First-principles data

Cu4 Ni2 Sb3 Sn3 (R32) (+2% (11-20) biaxial strain) was studied in optB88-vdW, where its electronic density of states near the Fermi level (within about 0.4 eV) equals 0.418 states/eV per atom.